trimethylsilylated α-cristobalite SiO$_{2}$(101) (2.4 OSiMe3/nm², 2.4 OH/nm²), N atom (in a molecule with no bond to the surface; bonded to 2 H and C; accepting an H bond from O, donating 2 H bonds to O) of intact adsorbed aniline, coverage 0.61 per nm²
functional: r²SCAN ΔSCF on r²SCAN+rVV10 geometries
remark: not checked against measurements; one of several forms of this termination
N 1s BE shift (ref. N bonded to 2 H and C in PhNH2 gas): -1.35 eV
initial-state part of the N 1s shift (relative to N bonded to 2 H and C in gaseous aniline): -0.20 eV
final-state (screening) part of the N 1s shift (relative to N bonded to 2 H and C in gaseous aniline): -1.15 eV

h-boron nitride [P6$_{3}$/mmc], Mg$_{B}$, at the measured lattice, charge -1, atom: N with 3 B at 1.47 Å and 1 Mg at 2.23 Å, 2.2 Å from the defect
functional: PBEsol ΔSCF on r²SCAN geometries
remark: such values missed their lab check
ΔE$_{B}$(N 1s) relative to the perfect crystal: 0.28 eV

monoclinic HfO$_{2}$ ($\bar{1}$11) surface after fluorination (18.3 × 10¹⁴ F atoms/cm²), N atom (bonded to 2 C and Si, and to Hf of the surface; one of 2 alike) of intact adsorbed SiMe2(NMe2)2, coverage 0.76 per nm²
functional: HSE06 ΔSCF on r²SCAN+rVV10 geometries
remark: not checked against measurements; the surface is metastable, as it has a lower form; a bond of the surface opens
N 1s core-level shift with respect to N bound to 2 C and Si in gaseous bis(dimethylamino)dimethylsilane: 3.05 eV

hydroxylated hexagonal La2O3(0001), with 10.0 OH per nm², N atom (in C6H18HfN3; bonded to 2 C and Hf; accepting an H bond from O; one of 3 alike) of the adsorbed product of the step O-H* + Hf(NMe2)4 → O-Hf(NMe2)3* + HNMe2, coverage 0.83 per nm²
functional: HSE06 ΔSCF on r²SCAN+rVV10 geometries
remark: not checked against measurements; one of several forms of this termination; the surface is metastable, as it has a lower form; the product may have lower forms; a little less sure, as it converged slowly
N 1s core-level shift with respect to N bound to 2 C and Hf in gas-phase Hf(NMe2)4: -1.99 eV